DFT results

Crystal  Symmetry  System  Theory  Result
RhNbSe2Te2  Pm, #6  sulfur dopant on a selenium site (S(Se)) (next to 2 Nb and 1 Rh), 1/8 substitution  r2SCAN  density of states within about 0.4 eV of the Fermi energy 0.213 states/eV per atom
Sr2Zn3InAl4  C222  -  r2SCAN  density of states within about 0.4 eV of the Fermi energy 0.303 states/eV per atom
Ti2CoGa3  P63/mmc  -  PBEsol  density of states within about 0.4 eV of the Fermi energy 0.842 states/eV per atom; spin polarization near the Fermi level 3.78 %; modulus of rigidity (Hill average) 96.64 GPa; VRH-averaged elastic modulus E 238.3 GPa; elastic tensor component C11 260.2 GPa; elastic tensor component C12 84.36 GPa
RuFeIrSi  F-43m  -  LDA  density of states within about 0.4 eV of the Fermi energy 0.846 states/eV per atom; spin polarization near the Fermi level -37.29 %; maximum local spin moment 2.832 μB
Ca6Zn5Sn  Immm, #71  -  PBEsol  density of states within about 0.4 eV of the Fermi energy 0.561 states/eV per atom
AuSn3Te4  R3m, #160  -  PBEsol  density of states within about 0.4 eV of the Fermi energy 0.419 states/eV per atom
LiSr3Ru2O9  P-3, #147  neutral hydrogen at an interstitial site (H(i)), simulation box of 45 atoms  r2SCAN  density of states within about 0.4 eV of the Fermi energy 0.558 states/eV per atom
Al2B3As3Sb2  C2, #5  -  r2SCAN  density of states within about 0.4 eV of the Fermi energy 0.073 states/eV per atom
Hf2ZrCN2  C2/m, #12  oxygen dopant on a nitrogen site (O(N)), 1/10 substitution  r2SCAN  density of states within about 0.4 eV of the Fermi energy 0.258 states/eV per atom
MgLa12In3  P4/mmm  neutral La vacancy (site 1 of 5), 32-atom cell  r²SCAN+SOC  density of states within about 0.4 eV of the Fermi energy 1.156 states/eV per atom
TiIrAl5  P4/mmm, #123  neutral antisite titanium on the aluminum sublattice (Ti(Al)) (11-fold site), simulation box of 28 atoms  HSE06  density of states within about 0.4 eV of the Fermi energy 0.324 states/eV per atom
PtNi3Al4  I4/mmm, #139  neutral missing aluminum atom (v(Al)), simulation box of 32 atoms  PBEsol  density of states within about 0.4 eV of the Fermi energy 0.469 states/eV per atom
SrY2Sn9  P4/mmm, #123  -  optB88-vdW  density of states within about 0.4 eV of the Fermi energy 0.491 states/eV per atom
Mo8IrRuPt4Ni2  Imm2, #44  -  PBEsol  density of states within about 0.4 eV of the Fermi energy 0.923 states/eV per atom; energy of mixing ΔE_mix (reference states: Mo4RuPt2Ni and Mo4IrPt2Ni, both in space group Amm2) 0.211 meV per atom
IrNi5PtAg  I212121  -  PBEsol  density of states within about 0.4 eV of the Fermi energy 1.517 states/eV per atom; spin polarization near the Fermi level -17.16 %; maximum local spin moment 0.409 μB; energy of mixing ΔE_mix (reference states: IrNi6Ag and IrPt6Ag, both in space group P4/mmm) -14.17 meV per atom
TiCuAl6  P4/mmm, #123  neutral missing aluminum atom (v(Al)) (next to 8 Al and 4 Cu), simulation box of 32 atoms  PBEsol  density of states within about 0.4 eV of the Fermi energy 0.495 states/eV per atom